At the HSE06 level, a Si dangling bond (backed by three O) with added OH near the interface of SiO2 on Si(001) (model 2) (2.6 Å into the a-SiO₂ from interface 1) (remark: one site in one model; shallow levels aren't counted; a lower structure may be missing; its depth differs with its charge) shows a charge state stable for all Fermi levels in the Si band gap of 0.00 e.